DFT results

O₁₂P₄RbTm (P2₁/c), V(Rb); HSE06 (remark: further charges may be stable; 4f levels left out); trap level Et − Ev (0/1-) 0.65 eV; trap depth Ec − Et (0/1-) 6.93 eV
gallium arsenide (GaAs), (Sn(Ga)–Se(As)) defect complex; r²SCAN; trap level Et − Ev (2+/0) 0.82 eV
O₂ScSeY (P2₁/m), Se(O), Wyckoff position 2e at (0.97, 0.25, 0.1); r2SCAN with HSE06 band edges; trap level Et − Ev (2+/0) 1.36 eV; trap depth Ec − Et (2+/0) 1.88 eV
GaPS₃Se (P1), V(Ga); HSE06 (remark: further charges may be stable); trap level Et − Ev (3+/1+) 0.30 eV; trap depth Ec − Et (3+/1+) 2.84 eV; trap level Et − Ev (1+/1-) 1.05 eV; trap depth Ec − Et (1+/1-) 2.08 eV; trap level Et − Ev (1-/3-) 2.16 eV; trap depth Ec − Et (1-/3-) 0.97 eV
CuPt₂S₄ (P2/m), P(S), 4o site at (0.28, 0.27, 0.23); r2SCAN with HSE06 band edges; trap level Et − Ev (0/1-) 0.03 eV; trap depth Ec − Et (0/1-) 0.87 eV
Ag₂BInS₄ (I-4), Mg(In); r2SCAN with HSE06 band edges; trap level Et − Ev (0/1-) 0.11 eV; trap depth Ec − Et (0/1-) 2.04 eV
SrCaF4 (R-3m), F vacancy, site 6c at 0 0 0.13; HSE06; trap level Et − Ev (1+/0) 7.67 eV; trap depth Ec − Et (1+/0) 1.36 eV; trap level Et − Ev (0/1-) 8.51 eV; trap depth Ec − Et (0/1-) 0.53 eV
marcasite FeTe2 (Pnnm), Sb on Te's site; r2SCAN with HSE06 band edges; trap level Et − Ev (0/1-) 0.01 eV; trap depth Ec − Et (0/1-) 1.08 eV
AgCuInGaTe4 (I-4), Si on Ga's site; HSE06; trap level Et − Ev (1+/0) 1.10 eV; trap depth Ec − Et (1+/0) 0.00 eV
Ag₂S₄SiZn (Pmn2₁), P(Si); r2SCAN with HSE06 band edges; trap level Et − Ev (1+/1-) 1.74 eV; trap depth Ec − Et (1+/1-) 0.80 eV
Na₃O₃Sb (I-43m), Ce(Na); HSE06 (remark: further charges may be stable); trap level Et − Ev (2+/0) 2.36 eV; trap depth Ec − Et (2+/0) 1.73 eV; trap level Et − Ev (0/1-) 3.55 eV; trap depth Ec − Et (0/1-) 0.53 eV; trap level Et − Ev (1-/2-) 3.79 eV; trap depth Ec − Et (1-/2-) 0.30 eV
wurtsalt N₂ZnZr (P3m1), V(Zr); r2SCAN with HSE06 band edges (remark: further charges may be stable); trap level Et − Ev (2+/4-) 1.21 eV; trap depth Ec − Et (2+/4-) 2.00 eV